With strained cells' stresses (r²SCAN+rVV10), we obtain for YInTeSe (space group R3m) (temperature: 300, bands: hse06, carriers: electrons, doping: 19) an input longitudinal modulus for the AMSET calculation of 66 GPa.
Calculations on PbS5 (space group P21/m) (temperature: 300, bands: hse06, carriers: holes, doping: 19) with strained cells' stresses (r²SCAN+rVV10) yield an input longitudinal modulus for the AMSET calculation of 33 GPa.
Calculations on Li3PbBi3Te7 (space group R3) (temperature: 600, bands: hse06, carriers: electrons, doping: 19) with strained cells' stresses (r²SCAN) yield an input longitudinal modulus for the AMSET calculation of 49 GPa.
With strained cells' stresses (r²SCAN+rVV10), we obtain for Ga2Te3 (space group Cc) (temperature: 600, bands: hse06, carriers: holes, doping: 19) an input longitudinal modulus for the AMSET calculation of 57 GPa.
With strained cells' stresses (r²SCAN+rVV10), we obtain for Sb2OSe2 (space group C2/m) an input longitudinal modulus for the AMSET calculation of 55 GPa.
Calculations on Pb4Te3S (space group R-3m) (temperature: 600, bands: hse06, carriers: holes, doping: 19) with strained cells' stresses (r²SCAN+rVV10) yield an input longitudinal modulus for the AMSET calculation of 85 GPa.
With strained cells' stresses (r²SCAN), we obtain for ZnSb2 (space group P41212) (temperature: 600, bands: hse06, carriers: holes, doping: 19) an input longitudinal modulus for the AMSET calculation of 77 GPa.
Calculations on BaSn3S4 (space group Pm) with strained cells' stresses (r²SCAN+rVV10) yield an input longitudinal modulus for the AMSET calculation of 70 GPa.
With strained cells' stresses (r²SCAN+rVV10), we obtain for AuAlSiTe4 (space group I-4) (temperature: 600, bands: hse06, carriers: holes, doping: 19) an input longitudinal modulus for the AMSET calculation of 70 GPa.
Calculations on Cu2ZnSiTe4 (space group I-4) (temperature: 900, bands: hse06, carriers: holes, doping: 19) with strained cells' stresses (r²SCAN) yield an input longitudinal modulus for the AMSET calculation of 94 GPa.
With strained cells' stresses (r²SCAN), we obtain for CsNbMoTe4 (space group Pbcm) (temperature: 600, bands: hse06, carriers: holes, doping: 19) an input longitudinal modulus for the AMSET calculation of 54 GPa.
Calculations on AgZnAuSiTe4 (space group I-4) (temperature: 600, bands: hse06, carriers: holes, doping: 19) with strained cells' stresses (r²SCAN) yield an input longitudinal modulus for the AMSET calculation of 77 GPa.
With strained cells' stresses (r²SCAN), we obtain for In2S3 (space group Fddd) (temperature: 300, bands: hse06, carriers: electrons, doping: 19) an input longitudinal modulus for the AMSET calculation of 92 GPa.
Calculations on CsGaP2 (space group P21) (temperature: 900, bands: hse06, carriers: electrons, doping: 19) with strained cells' stresses (r²SCAN) yield an input longitudinal modulus for the AMSET calculation of 63 GPa.
With strained cells' stresses (r²SCAN), we obtain for ordered GaSb0.8P0.2 (space group I-4) (temperature: 900, bands: hse06, carriers: holes, doping: 19) an input longitudinal modulus for the AMSET calculation of 110 GPa.
With strained cells' stresses (r²SCAN), we obtain for Co4Ge3Sb6Te3 (space group R-3) (temperature: 300, bands: hse06, carriers: electrons, doping: 19) an input longitudinal modulus for the AMSET calculation of 175 GPa.
With strained cells' stresses (r²SCAN+rVV10), we obtain for Pt2SnSiSe2 (space group R3) (temperature: 900, bands: hse06, carriers: holes, doping: 19) an input longitudinal modulus for the AMSET calculation of 229 GPa.
With strained cells' stresses (r²SCAN), we obtain for YGeSbTe4 (space group Pnma) (temperature: 900, bands: hse06, carriers: holes, doping: 19) an input longitudinal modulus for the AMSET calculation of 34 GPa.
With strained cells' stresses (r²SCAN), we obtain for Cu3Au3Nb2Te8 (space group R3m) (temperature: 600, bands: hse06, carriers: holes, doping: 19) an input longitudinal modulus for the AMSET calculation of 59 GPa.
Calculations on LuSbTe3 (space group R-3m) (temperature: 600, bands: hse06, carriers: holes, doping: 19) with strained cells' stresses (r²SCAN+rVV10) yield an input longitudinal modulus for the AMSET calculation of 52 GPa.
With strained cells' stresses (r²SCAN+rVV10), we obtain for CsInAs4 (space group C2) (temperature: 600, bands: hse06, carriers: electrons, doping: 19) an input longitudinal modulus for the AMSET calculation of 39 GPa.
Calculations on CaLuCuZn3As4 (space group P3m1) (temperature: 900, bands: hse06, carriers: electrons, doping: 19) with strained cells' stresses (r²SCAN) yield an input longitudinal modulus for the AMSET calculation of 124 GPa.
With strained cells' stresses (r²SCAN), we obtain for bixbyite Ga2O3 (temperature: 300, bands: hse06, carriers: electrons, doping: 19) an input longitudinal modulus for the AMSET calculation of 340 GPa.
With strained cells' stresses (r²SCAN), we obtain for Sc2In8O11 (space group I4/m) (temperature: 900, bands: hse06, carriers: electrons, doping: 19) an input longitudinal modulus for the AMSET calculation of 135 GPa.